{"formula": "GaBN2", "sg": "P3m1, no. 156", "case": "(11-20)-oriented surface, thickness t = 8.6 Å", "xc": "DFT-LDA", "remark": "doubtful: it includes the strain energy of another functional's geometry", "E_surf [J m-2]": 0.7}
{"formula": "CaBi2", "sg": "Cmcm, no. 63", "case": "(0 0 1)-oriented surface, thickness t = 6.8 Å", "xc": "GGA-PBEsol", "remark": "doubtful", "density of electronic states g(E) within roughly 0.2 eV on either side of the Fermi level [states/eV per atom]": 0.936}
{"formula": "ScFe2", "sg": "Fd-3m", "case": "Ta substituting for Sc, 1 in 8", "xc": "GGA-PBEsol", "a-axis length [Å]": 6.848, "average distance from the impurity site to the 16 nearest atoms [Å]": 2.850, "volume change per atom [%]": -0.534}
{"formula": "CaLaAlO4", "sg": "I4mm", "case": "(100) surface, 7.4 Å film", "xc": "HSE06@PBE", "ionization potential (IP) [eV]": 5.9}
{"formula": "SnSi2Ge", "sg": "P3m1, no. 156", "xc": "PET-OMat-S (machine-learned potential)", "energy relative to the composition-weighted average of SnGe3 and SnSi3 in their P3m1 forms [meV per atom]": 16.66}
{"formula": "HfWO4", "sg": "Cmmm, no. 65", "case": "(0 1 0)-oriented surface, thickness t = 3.5 Å", "xc": "DFT-LDA", "WF [eV]": 4.9}
{"formula": "NaTh", "sg": "Cmmm", "xc": "r2SCAN+SOC", "average volume per atom [Å³/atom]": 34}
{"formula": "α-Si3N4", "sg": "P31c", "case": "O substituting for N (site 1 of 4), 1 in 16", "xc": "GGA-PBE", "substitution energy E_sub [eV]": 0.7}
{"formula": "LuNiP", "sg": "F-43m, no. 216", "case": "(1 1 0)-oriented surface, thickness t = 6.1 Å", "xc": "GGA-PBEsol", "E_surf [J m-2]": 1.7}
{"formula": "A15 Nb3Al", "sg": "Pm-3n", "case": "Zr substituting for Nb, 8.33% Zr", "xc": "GGA-PBE", "remark": "doubtful: the average over energy may be far from the value at the Fermi level itself, and can even change the other way", "density of electronic states g(E) within roughly 0.4 eV on either side of the Fermi level [states/eV per atom]": 1.288}
{"formula": "Ge2Sb4SeTe7", "sg": "Cm, no. 8", "case": "2D slab, 2-layer-thick film", "xc": "rVV10", "energy of cleavage [J m-2]": 0.5}
{"formula": "GaAlO3", "sg": "R-3, no. 148", "case": "(0001)-oriented surface, thickness t = 13.3 Å", "xc": "HSE06@PBE", "EA [eV]": 2.4}
{"formula": "MoWSeTe3", "case": "sheet", "xc": "r2SCAN meta-GGA", "remark": "doubtful", "EA [eV]": 4.6}
{"formula": "In4AlSb5", "sg": "Imm2, no. 44", "case": "(1 0 0)-oriented surface, thickness t = 4.6 Å", "xc": "GGA-PBEsol", "EA [eV]": 3.8}
{"formula": "Al3As2Sb", "sg": "Imm2, no. 44", "xc": "r2SCAN meta-GGA", "average volume per atom [Å³/atom]": 25}
{"formula": "jacutingaite (Pt2HgSe3)", "case": "In_Pt center (4-fold site), substitution level 1/12", "xc": "r2SCAN meta-GGA", "a-axis length [Å]": 7.473, "unit-cell edge length c [Å]": 5.451, "average distance from the impurity site to the 4 nearest atoms [Å]": 2.681, "volume change per atom [%]": 1.885}
{"formula": "Cd2V2O7", "sg": "C2/m", "case": "(110) surface, 5.4 Å film", "xc": "GGA-PBEsol", "EA [eV]": 4.8}
{"formula": "FeB-type HfSi", "sg": "Pnma", "case": "(001) surface, 5.2 Å film", "xc": "GGA-PBE", "density of electronic states g(E) within roughly 0.2 eV on either side of the Fermi level [states/eV per atom]": 0.927}
{"formula": "Cd2I3Cl", "sg": "R-3m", "case": "sheet, 1 layer", "xc": "PBE+D3(BJ)", "direction-averaged hole mass m_h (harmonic mean) [m0]": 0.579}
{"formula": "Fe3Ge", "case": "film with its surfaces parallel to the (111) planes, thickness ~8 Å, Pt replacing the outermost Fe atoms", "xc": "GGA-PBEsol", "WF [eV]": 5.0}
{"formula": "LuNi2Ge2", "sg": "I4/mmm, no. 139", "case": "(1 0 0)-oriented surface, thickness t = 8.1 Å", "xc": "AM05", "remark": "doubtful: it includes the strain energy of another functional's geometry", "E_surf [J m-2]": 1.7}
{"formula": "BaZn2P2", "sg": "I4/mmm, no. 139", "case": "Se_P center, substitution level 1/10", "xc": "PET-MAD-S 1.6 (machine-learned potential)", "substitution energy E_sub [eV]": -0.6}
{"formula": "Ga2Al2SbAs3", "sg": "P3m1", "xc": "PET-MAD-S 1.6 (machine-learned potential)", "elastic tensor component C44 [GPa]": 30.63, "highest Gamma-point phonon wavenumber of the calculated cell [1/cm]": 373.7}
{"formula": "SrPd2BiP", "sg": "I4mm", "case": "(110) surface, 6.6 Å film", "xc": "r2SCAN+rVV10", "density of electronic states g(E) within roughly 0.2 eV on either side of the Fermi level [states/eV per atom]": 0.374}
{"formula": "MgSnN2", "sg": "R3m, no. 160", "case": "(11-20)-oriented surface, thickness t = 5.1 Å", "xc": "DFT-LDA", "E_surf [J m-2]": 1.7}
{"formula": "Cd3SSe2", "sg": "I-4m2, no. 119", "case": "(1 0 0)-oriented surface, thickness t = 6.5 Å", "xc": "r2SCAN meta-GGA", "EA [eV]": 4.0}
{"formula": "BiSbSeTe2", "sg": "R3m, no. 160", "case": "2D slab, 2-layer-thick film", "xc": "PBE+D3(BJ)", "remark": "doubtful", "EA [eV]": 5.0}
{"formula": "TiNbCo3Al3", "sg": "R-3m, no. 166", "case": "Mn_Co center, substitution level 1/12", "xc": "GGA-PBEsol", "substitution energy E_sub [eV]": 0.3}
{"formula": "Mg3ZnHg2O6", "sg": "C2, no. 5", "xc": "HSE06 hybrid DFT", "calculated E_g [eV]": 1.8}
{"formula": "PtO2", "sg": "P63mc", "case": "sheet, 2 layers", "xc": "PBE0@PBE", "ionization potential (IP) [eV]": 8.6}
{"formula": "wurtzite AlAs", "sg": "P63mc", "case": "neutral As vacancy, 36-atom cell", "xc": "GGA-PBE", "mean radial displacement of the defect's first coordination shell (positive outward) [Å]": -0.248, "maximum host-atom displacement [Å]": 0.367}
{"formula": "SnGe5", "sg": "P3m1, no. 156", "case": "Mn_Sn center, substitution level 1/4", "xc": "PET-OMat-S (machine-learned potential)", "substitution energy E_sub [eV]": 1.1}